When monoclinic MnFe₄Pt₂Pd₃ [Pm] is calculated with DFT-PBE, the density ρ is 11.61 g cm⁻³, the avg. NN distance r_NN is 2.668 angstrom, the a-axis length is 6.643 angstrom, the lattice parameter b is 2.758 angstrom, the lattice constant c is 7.943 angstrom and the angle between the a and c axes of the conventional cell is 103.9 °.
When monoclinic ordered W₀.₅Mo₀.₅O₃ [P2₁] (under biaxial strain of -1% in the (001) plane) is calculated with DFT-r2SCAN (remark: doubtful), the hole effective mass m_h* harmonically averaged over directions is 1.681 m_e.
We ran DFT-PBEsol on monoclinic Fe₄PtNi₃ [C2/m] and found that its a-axis length is 8.817 angstrom, its lattice parameter b is 5.053 angstrom, its lattice constant c is 4.397 angstrom, its density ρ is 10.74 g cm⁻³, its avg. NN distance r_NN is 2.487 angstrom and its angle between the a and c axes of the conventional cell is 110.2 °.
We ran DFT-PBE on cubic ordered Sn₀.₁₂₅Si₀.₃₇₅Ge₀.₅ [P-43m] and found that its softest optical mode frequency at q = 0 (negative if unstable) is 71.30 cm-1.
When orthorhombic Ba₃ZrTi₂O₉ [Pmm2] (shear strain of +2.25% between the [010] and [100] directions) is calculated with rigid-ion Morse (force field) (remark: doubtful), the ΔE vs. the undeformed cell is 2.349 meV atom⁻¹ and the stress in shear is 2.473 GPa.
We ran MACE-MPA-0 (machine-learned potential) on cubic Pb₂TaTiO₆ [Fm-3m] and found that its formation enthalpy is -2.4 eV per atom.
When monoclinic Y₃Pd₄FeSn₅ [C2/m] is calculated with DFT-PBE, the net spin moment is 0.2 μB/atom.
We ran DFT-PBE on cubic scandium nitride [F-43m] (lattice fixed to that of InN) and found that its calculated minimum direct energy gap is 2.386 eV. In experiments on unstrained ScN (rock-salt, Fm-3m), the smallest direct gap is 2.1 eV.
We ran DFT-r2SCAN on Ta3WN4 [Imm2] and found that its density of states within about 0.2 eV of the Fermi energy is 0.276 states/eV per atom.
We ran DFT (LDA) on orthorhombic barium zinc oxysulfide [Cmcm] (-2% uniaxial deformation along [100]) and found that its calculated minimum direct energy gap is 2.529 eV.
We ran PBE+D3(BJ) on trigonal TiPb₂S₆ [P-3m1] and found that its mean atomic volume is 22 Å^3/atom.
When a sheet of MoTaS2Te2 is calculated with PBE+rVV10L (remark: doubtful), the vacuum work function is 4.8 eV.